First-principles data

NdZnAsO in P4/nmm, (100) surface, 8.0-Å-thick slab by DFT-PBEsol → E_vac − E_VBM 3.80 eV
CsK2CdF5 in Immm, neutral F vacancy (next to 1 Cd), 36-atom cell by DFT-PBEsol → net spin magnetisation per cell 1 μB, largest atomic spin magnetic moment 0.122 μB
Pd-Cu-In compound Pd4CuIn in C2/m, Pt_Pd center (next to 2 Cu, 3 In and 7 Pd), 1 out of 24 by DFT-r2SCAN → a-axis length 8.866 angstrom, cell parameter along the b axis 3.816 angstrom, lattice parameter c 5.657 angstrom, avg. dopant–NN distance (12 neighbors) 2.791 angstrom, atomic volume change ΔΩ/Ω_0 0.086 %
Sc5Co2Te (scandium cobalt telluride) in Fmmm, Bi_Sc center (4-fold site), 1 out of 20 by PET-MAD-S 1.6 (machine-learned potential) → substitution energy E_sub -0.67 eV
VP4 (vanadium phosphide) in C2/c by DFT-HSE06 → D(E) averaged from about 0.4 eV below to about 0.4 eV above E_F 0.323 states/eV per atom
Mn-Ir compound MnIr4 in I4/m by DFT-HSE06 (remark: not the ground state) → net spin moment 0.75 μB per atom
Si3CGe2 in P3m1, (11-20) surface, 5.5-Å-thick slab by rev-vdW-DF2 → D(E) averaged from about 0.2 eV below to about 0.2 eV above E_F 0.388 states/eV per atom
MoVC2 (molybdenum vanadium carbide) in P-3m1, (10-10) surface, 5.0-Å-thick slab by r2SCAN+D3(BJ)-ATM → vacuum work function 4.41 eV
Sb6S4Se2Te3 in Cm, 2D sheet, 2L by DFT (LDA) (remark: doubtful: the gap is so narrow that the bands may be inverted) → m_e* 0.12 m_e
Cd3Zn2Te4Se in Cm by DFT-HSE06 → average distance between Se and its 4 nearest neighbours 2.581 angstrom, average distance between Te and its 4 nearest neighbours 2.774 angstrom
HfTiF6 (hafnium titanium fluoride) in Fm-3m by DFT-PBEsol → a-axis length 8.134 angstrom
BaZnCl4 (barium zinc chloride) in Pbcn, neutral V_Cl center (site 1 of 2), supercell of 24 atoms by DFT-PBEsol → net spin magnetisation per cell 1 μB, largest atomic spin magnetic moment 0.214 μB
PbZnSe2 (lead zinc selenide) in P63mc, 2D sheet, 3L by rev-vdW-DF2 (remark: doubtful: the k-mesh, or the interpolation on it, may be too coarse) → vacuum work function 2.97 eV
Li3AgBi4Zr2O8Se4 in C222 by DFT-r2SCAN → m_e* 0.25 m_e
Sn2Ge9Si5 in Cm, Bi_Ge center (site 2 of 9), 1 out of 27 by DFT-HSE06 → D(E) averaged from about 0.4 eV below to about 0.4 eV above E_F 0.150 states/eV per atom
Pd2AgCu3 in P4/mmm, (101) surface, 5.7 Å film by DFT-PBEsol → vacuum work function 4.69 eV
Mn-Rh-Al compound MnRh6Al5 in Cmmm, (010) surface, 12.6-Å-thick slab by DFT-PBEsol → vacuum work function 4.96 eV
In5GaAsPSb4 in Cm by N12 → ΔH_f -0.07 eV/atom
Cu3Nb2O8 in P-1, (001) surface, 11.5 Å film by r2SCAN+D3(BJ) (remark: not the ground state) → largest atomic spin magnetic moment 0.681 μB
Nb3Te2 (niobium telluride) in I4/mmm by rev-vdW-DF2 → D(E) averaged from about 0.2 eV below to about 0.2 eV above E_F 0.501 states/eV per atom
Ag2Al2SeS3 in C2 by DFT-r2SCAN → m_e* 0.22 m_e
Ir-Ni compound Ir8Ni3 in C2/m, (100) surface, 8.1-Å-thick slab by MS0 → vacuum work function 5.30 eV
Sn4GeSi3 in Amm2, Pb_Ge center, 1 out of 4 by DFT-PBEsol → substitution energy E_sub 0.83 eV
ZnSiO3 in R3m, (11-20) surface, 9.4-Å-thick slab by DFT-PBEsol → surface energy σ -0.01 J/m2